Calculations on rhombohedral CuPt4S8 (R-3m) with DFT-r2SCAN yield a Cu 3d PDOS at EF (states/eV/Cu atom) of 0.12, a Pt 5d PDOS at EF (states/eV/Pt atom) of 0.20 and a S 3p PDOS at EF (states/eV/S atom) of 0.13.
With DFT-r2SCAN, we obtain for MgRuCuGa (F-43m) a Ru 4d PDOS at EF (states/eV/Ru atom) of 0.83, a Cu 3d PDOS at EF (states/eV/Cu atom) of 0.14, a Ga 4s PDOS at EF (states/eV/Ga atom) of 0.034 and a Ga 4p PDOS at EF (states/eV/Ga atom) of 0.35.
With DFT-r2SCAN, we obtain for tetragonal Ti4Fe3Pd (P4/mmm) a Ti 3d PDOS at EF (states/eV/Ti atom) of 0.59, a Fe 3d PDOS at EF (states/eV/Fe atom) of 0.47 and a Pd 4d PDOS at EF (states/eV/Pd atom) of 0.32.
Calculations on orthorhombic CrIrO4 (Cmmm) with r²SCAN+U yield a Cr 3d PDOS at EF (states/eV/Cr atom) of 0.37, an Ir 5d PDOS at EF (states/eV/Ir atom) of 0.76 and an O 2p PDOS at EF (states/eV/O atom) of 0.25.
Calculations on orthorhombic AgPaS3 (Pmc2_1) with DFT-r2SCAN yield an Ag 4d PDOS at EF (states/eV/Ag atom) of 0.015, a Pa 6d PDOS at EF (states/eV/Pa atom) of 0.018, a Pa 5f PDOS at EF (states/eV/Pa atom) of 0.064 and a S 3p PDOS at EF (states/eV/S atom) of 0.025.
With DFT-r2SCAN, we obtain for tetragonal Ba5Pb3 (I4/mcm) a Ba 5d PDOS at EF (states/eV/Ba atom) of 0.15, a Pb 6s PDOS at EF (states/eV/Pb atom) of 0.009 and a Pb 6p PDOS at EF (states/eV/Pb atom) of 0.21.
With DFT-r2SCAN, we obtain for orthorhombic Mn2Pd3Pt7 (Fmmm) a Mn 3d PDOS at EF (states/eV/Mn atom) of 0.28, a Pd 4d PDOS at EF (states/eV/Pd atom) of 1.08 and a Pt 5d PDOS at EF (states/eV/Pt atom) of 1.11.
With DFT-r2SCAN, we obtain for orthorhombic Ba4AlGe3 (Pmm2) a Ba 5d PDOS at EF (states/eV/Ba atom) of 0.32, an Al 3p PDOS at EF (states/eV/Al atom) of 0.48, a Ge 4s PDOS at EF (states/eV/Ge atom) of 0.009 and a Ge 4p PDOS at EF (states/eV/Ge atom) of 0.093.
Calculations on Ca2FeO4 (I41/acd) with r²SCAN+U yield a Ca 3d PDOS at EF (states/eV/Ca atom) of 0.010, a Fe 3d PDOS at EF (states/eV/Fe atom) of 0.16 and an O 2p PDOS at EF (states/eV/O atom) of 0.11.
Calculations on cubic Ca5Ni6Ge6 (Im-3m) with DFT-r2SCAN yield a Ca 3d PDOS at EF (states/eV/Ca atom) of 0.23, a Ni 3d PDOS at EF (states/eV/Ni atom) of 0.38, a Ge 4s PDOS at EF (states/eV/Ge atom) of 0.013 and a Ge 4p PDOS at EF (states/eV/Ge atom) of 0.30.
Calculations on tetragonal Ni6RuPt (P4/mmm) with DFT-r2SCAN yield a Ni 3d PDOS at EF (states/eV/Ni atom) of 1.03, a Ru 4d PDOS at EF (states/eV/Ru atom) of 0.62 and a Pt 5d PDOS at EF (states/eV/Pt atom) of 0.81.
Calculations on monoclinic CuAu2ZnGa (P2_1/m) with DFT-r2SCAN yield a Cu 3d PDOS at EF (states/eV/Cu atom) of 0.073, an Au 5d PDOS at EF (states/eV/Au atom) of 0.069, a Zn 3d PDOS at EF (states/eV/Zn atom) of 0.005, a Ga 4s PDOS at EF (states/eV/Ga atom) of 0.10 and a Ga 4p PDOS at EF (states/eV/Ga atom) of 0.31.
Calculations on Sr2Pd4Si3 (Cmce) with DFT-r2SCAN yield a Sr 4d PDOS at EF (states/eV/Sr atom) of 0.39, a Pd 4d PDOS at EF (states/eV/Pd atom) of 0.28 and a Si 3p PDOS at EF (states/eV/Si atom) of 0.54.
With DFT-r2SCAN, we obtain for tetragonal Ba2IrAgC (P4/mmm) a Ba 5d PDOS at EF (states/eV/Ba atom) of 0.67, an Ir 5d PDOS at EF (states/eV/Ir atom) of 0.34, an Ag 4d PDOS at EF (states/eV/Ag atom) of 0.016 and a C 2p PDOS at EF (states/eV/C atom) of 0.36.
Calculations on monoclinic Ti3TaMn (C2/m) with DFT-r2SCAN yield a Ti 3d PDOS at EF (states/eV/Ti atom) of 0.99, a Ta 5d PDOS at EF (states/eV/Ta atom) of 0.72 and a Mn 3d PDOS at EF (states/eV/Mn atom) of 0.45.
Calculations on monoclinic SrNiGe (C2/m) with DFT-r2SCAN yield a Sr 4d PDOS at EF (states/eV/Sr atom) of 0.34, a Ni 3d PDOS at EF (states/eV/Ni atom) of 0.58, a Ge 4s PDOS at EF (states/eV/Ge atom) of 0.029 and a Ge 4p PDOS at EF (states/eV/Ge atom) of 0.53.